Computed values

When the gas-phase dissociative ionization e⁻ + AlH(OH)2 → AlH(OH)⁺ + OH + 2 e⁻ is calculated with ωB97M-V//ωB97X-D3(BJ) (remark: not checked against measurements), the thermochemical threshold Eth(0 K) is 12.53 eV.
We ran CCSD(T)//ωB97X-D3(BJ) on the gas-phase dissociative ionization e⁻ + TeOBr → TeO + Br⁺ + 2 e⁻ (remark: not checked against measurements) and found that its thermochemical threshold Eth(0 K) is 13.67 eV.
When the electron-induced dipolar dissociation of gaseous MgF(NH₂) into MgF⁺ and NH₂⁻ is calculated with ωB97M-V//ωB97X-D3(BJ) (remark: not checked against measurements), the thermochemical threshold Eth(0 K) is 10.69 eV.
We ran r2SCAN-D4//ωB97X-D3(BJ) on dissociative electron capture by gaseous CF₃Br to give CF₂Br + F⁻ (remark: not checked against measurements) and found that its thermochemical threshold Eth(0 K) is 1.77 eV.